Compound, Symmetry, Functional, Formation enthalpy [eV per atom]
BSCCO-2212 (Bi2212), Ccc2, r2SCAN+U+rVV10, -2.0
trigonal zinc perrhenate (ZnRe2O8), P-3m1, r2SCAN+rVV10, -1.7
Tl2AcSbS4, Imma, r2SCAN+rVV10, -1.0
tetragonal Rh9CoMn2, P4/mmm, DFT (r2SCAN), -0.1
orthorhombic Al3Ba, Pmma, DFT (r2SCAN), -0.2
trigonal Be2EuP2, P-3m1, DFT (r2SCAN), -0.8
Sc4ZrRh, C2/m, DFT (r2SCAN), -0.3
hexagonal Ti10Si3Sb3, P-62m, DFT (r2SCAN), -0.6